compound, space group, theory, heat of formation [eV per atom]
Cs4AuCl3, P4/mmm, r²SCAN+rVV10, -1.8